First-principles data

formula; system; functional; remark; result
amorphous In-Ga-Zn oxide (In:Ga:Zn = 5:1:6); "Zn atom (bonded to 5 O; to 4 O without the defect; 3.80 Å from the defect) at an O vacancy holding one H (charge -1; as H on metal; the missing O was bonded to 2 In and 2 Zn; nearest metals In at 1.6 Å, In at 1.9 Å, In at 2.5 Å, Zn at 2.5 Å and Zn at 2.8 Å)"; LAK on r2SCAN geometries; "such values missed their lab check; a learned potential made the glass; it may ionize in a larger cell; metals trap two of the electrons, and in HSE06 such forms are almost never as stable as charge +1; includes a lasting rearrangement of the glass"; C_Q(⁶⁷Zn) -22.7 MHz
hydroxylated m-ZrO2(-111) with 4.5 bridging OH/nm²; reaction O-H* + Ru(EtCp)2 → O-Ru(EtCp)* + EtCpH (Ru(EtCp)2 = bis(ethylcyclopentadienyl)ruthenium), 1.33 nm² cell; HSE06-D3(BJ)//r2SCAN+rVV10; not checked against measurements; "energy of the adsorbed products relative to the separated reactants 0.22 eV; ΔE, separated reactants → separated products 1.94 eV; ΔE_rxn (separated reactants → separated products, surface annealed) 1.20 eV; byproduct desorption energy, E_des 1.72 eV"
strontium and titanium co-doped zinc blende GaN, 12.5 at.% Sr and 12.5 at.% Ti on the cation sublattice; stress-free, one quasi-random Ga36Sr6Ti6N48 cell; PBEsol; "not checked against measurements; sensitive to the k-mesh or electronic state"; energy difference from the wurtzite phase, E − E_wurtzite 20.4 meV per formula unit
gaseous ReCl; name: rhenium monochloride; ωB97M-V//ωB97X-D3(BJ); not checked against measurements; VDE of the anion 2.04 eV